First-principles data

Task: estimate the rev-vdW-DF2 with HSE06 band edges result for F on As's site in Al2SbAs in P-4m2 (an ordered alloy, with the pure elements as reservoirs) (remark: not checked against measurements).
Answer: defect formation energy E^f for a mid-gap Fermi level -1.81 eV and favoured charge state with the Fermi energy at the middle of the band gap 0.00 e

Q: What does r2SCAN with HSE06 band edges give for Au replacing Al in Al3YN4 in Cm, No. 8 (an ordered alloy, on the 2a site with 4 N neighbours at a mean 1.96 Å, with the pure elements as reservoirs) (remark: not checked against measurements)?
A: The defect formation energy E^f for a mid-gap Fermi level is 5.51 eV and the favoured charge state with the Fermi energy at the middle of the band gap is -2 e.

Task: estimate the rev-vdW-DF2 with HSE06 band edges result for Zn replacing Al in Al8SbAs7 in F-43m, No. 216 (an ordered alloy, on the 16e site with 3 As + 1 Sb neighbours at a mean 2.49 Å, with the pure elements as reservoirs) (remark: not checked against measurements).
Answer: defect formation energy E^f for a mid-gap Fermi level 0.86 eV and favoured charge state with the Fermi energy at the middle of the band gap -1 e

Task: estimate the rev-vdW-DF2 with HSE06 band edges result for Ar at an interstitial site in rhombohedral Sb2Te3 in R-3m, No. 166 (with the pure elements as reservoirs) (remark: an unsure finite-size correction; a lower state may be missing; not converged with the cell's size; not checked against measurements).
Answer: defect formation energy E^f for a mid-gap Fermi level 2.12 eV and favoured charge state with the Fermi energy at the middle of the band gap 0.00 e

Task: estimate the rev-vdW-DF2 with HSE06 band edges result for K at an interstitial site in 1T-HfS2 (with the pure elements as reservoirs) (remark: a lower state may be missing; not converged with the cell's size; not checked against measurements).
Answer: defect formation energy E^f for a mid-gap Fermi level -0.99 eV and favoured charge state with the Fermi energy at the middle of the band gap 1 e

Q: What does HSE06 give for F replacing S in sphalerite (ZnS) (with the pure elements as reservoirs) (remark: not checked against measurements)?
A: The defect formation energy E^f for a mid-gap Fermi level is -0.95 eV, the favoured charge state with the Fermi energy at the middle of the band gap is 1 e, the defect formation energy ΔHD,q (q = +1, EF = EV) is -2.64 eV and the defect formation energy ΔHD,q (q = -1, EF = EV) is 2.63 eV.

Q: What does HSE06 give for Cd replacing Sb in BiSbTe3 in P2/m, No. 10 (an ordered alloy, with the pure elements as reservoirs) (remark: an unsure finite-size correction; not checked against measurements)?
A: The defect formation energy E^f for a mid-gap Fermi level is -0.62 eV, the favoured charge state with the Fermi energy at the middle of the band gap is -1 e and the defect formation energy ΔHD,q (q = -1, EF = EV) is -0.30 eV.

Q: What does r2SCAN+rVV10 with HSE06 band edges give for W at an interstitial site in Al4Sb3As in P-43m, No. 215 (an ordered alloy, with the pure elements as reservoirs) (remark: a lower state may be missing; not checked against measurements)?
A: The defect formation energy E^f for a mid-gap Fermi level is 3.73 eV and the favoured charge state with the Fermi energy at the middle of the band gap is 1 e.

Q: What does r2SCAN with HSE06 band edges give for Nb replacing Cu in Cu2O in Pn-3m, No. 224 (with the pure elements as reservoirs) (remark: not checked against measurements)?
A: The defect formation energy E^f for a mid-gap Fermi level is 0.06 eV and the favoured charge state with the Fermi energy at the middle of the band gap is 0.00 e.

Q: What does HSE06 give for Ru at an interstitial site in AlGaSb2 in P-4m2, No. 115 (an ordered alloy, with the pure elements as reservoirs) (remark: a lower state may be missing; a hybrid suits this metal reservoir poorly; not checked against measurements)?
A: The defect formation energy E^f for a mid-gap Fermi level is 1.68 eV, the favoured charge state with the Fermi energy at the middle of the band gap is 0.00 e, the defect formation energy ΔHD,q (q = +1, EF = EV) is 1.55 eV and the defect formation energy ΔHD,q (q = 0, EF = EV) is 1.68 eV.

Task: estimate the HSE06 result for Sc replacing Al in Al3InAs4 in P-43m, No. 215 (an ordered alloy, with the pure elements as reservoirs) (remark: a hybrid suits this metal reservoir poorly; not checked against measurements).
Answer: defect formation energy E^f for a mid-gap Fermi level -0.58 eV, favoured charge state with the Fermi energy at the middle of the band gap 0.00 e and defect formation energy ΔHD,q (q = 0, EF = EV) -0.58 eV

Task: estimate the HSE06 result for N on P's site in Ga3AlP4 in P-43m (an ordered alloy, with the pure elements as reservoirs) (remark: not checked against measurements).
Answer: defect formation energy E^f for a mid-gap Fermi level 0.98 eV, favoured charge state with the Fermi energy at the middle of the band gap 0.00 e and defect formation energy ΔHD,q (q = 0, EF = EV) 0.98 eV

Task: estimate the r2SCAN with HSE06 band edges result for Te replacing As in cubic BAs (with the pure elements as reservoirs) (remark: not checked against measurements).
Answer: defect formation energy E^f for a mid-gap Fermi level 2.28 eV and favoured charge state with the Fermi energy at the middle of the band gap 1 e

Task: estimate the rev-vdW-DF2 with HSE06 band edges result for Li on Y's site in YAG (Y3Al5O12) in Ia-3d (with the pure elements as reservoirs) (remark: not checked against measurements).
Answer: defect formation energy E^f for a mid-gap Fermi level 6.25 eV and favoured charge state with the Fermi energy at the middle of the band gap -2 e

Task: estimate the rev-vdW-DF2 with HSE06 band edges result for Be replacing In in zinc-blende InSb (with the pure elements as reservoirs) (remark: an unsure finite-size correction; not checked against measurements).
Answer: defect formation energy E^f for a mid-gap Fermi level 0.54 eV and favoured charge state with the Fermi energy at the middle of the band gap -1 e

Q: What does r2SCAN with HSE06 band edges give for Ni at an interstitial site in Al3GaP4 in P-43m, No. 215 (an ordered alloy, with the pure elements as reservoirs) (remark: a lower state may be missing; not checked against measurements)?
A: The defect formation energy E^f for a mid-gap Fermi level is 1.06 eV and the favoured charge state with the Fermi energy at the middle of the band gap is 0.00 e.

Q: What does r2SCAN+rVV10 with HSE06 band edges give for Au on Mo's site in α-MoO3 in Pnma (with the pure elements as reservoirs) (remark: not checked against measurements)?
A: The defect formation energy E^f for a mid-gap Fermi level is 10.51 eV and the favoured charge state with the Fermi energy at the middle of the band gap is 0.00 e.

Task: estimate the r2SCAN with HSE06 band edges result for C replacing Mg in Zn3MgSe4 in P-43m, No. 215 (an ordered alloy, with the pure elements as reservoirs) (remark: not checked against measurements).
Answer: defect formation energy E^f for a mid-gap Fermi level 7.77 eV and favoured charge state with the Fermi energy at the middle of the band gap 1 e

Q: What does r2SCAN+rVV10 with HSE06 band edges give for interstitial Fe in γ-InSe in R3m (with the pure elements as reservoirs) (remark: a lower state may be missing; not checked against measurements)?
A: The defect formation energy E^f for a mid-gap Fermi level is 1.85 eV and the favoured charge state with the Fermi energy at the middle of the band gap is 1 e.

Q: What does rev-vdW-DF2 with HSE06 band edges give for interstitial Pt in zinc-blende CdTe in F-43m (with the pure elements as reservoirs) (remark: a lower state may be missing; not checked against measurements)?
A: The defect formation energy E^f for a mid-gap Fermi level is 1.53 eV and the favoured charge state with the Fermi energy at the middle of the band gap is 0.00 e.

Task: estimate the r2SCAN with HSE06 band edges result for Li replacing Ba in rhombohedral TiBaO3 (with the pure elements as reservoirs) (remark: not checked against measurements).
Answer: defect formation energy E^f for a mid-gap Fermi level 4.03 eV and favoured charge state with the Fermi energy at the middle of the band gap -1 e

Q: What does r2SCAN with HSE06 band edges give for Br replacing O in C-type Sc2O3 (with the pure elements as reservoirs) (remark: not checked against measurements)?
A: The defect formation energy E^f for a mid-gap Fermi level is 5.31 eV and the favoured charge state with the Fermi energy at the middle of the band gap is 1 e.

Q: What does rev-vdW-DF2 with HSE06 band edges give for K at an interstitial site in B20 RuSi (with the pure elements as reservoirs) (remark: an unsure finite-size correction; a lower state may be missing; the guest may have taken a host atom's site; not checked against measurements)?
A: The defect formation energy E^f for a mid-gap Fermi level is 10.97 eV and the favoured charge state with the Fermi energy at the middle of the band gap is 1 e.

Task: estimate the HSE06 result for Cl at an interstitial site in CdMg3Te4 in P-43m, No. 215 (an ordered alloy, with the pure elements as reservoirs) (remark: a lower state may be missing; not checked against measurements).
Answer: defect formation energy E^f for a mid-gap Fermi level -0.50 eV, favoured charge state with the Fermi energy at the middle of the band gap -1 e and defect formation energy ΔHD,q (q = -1, EF = EV) 0.88 eV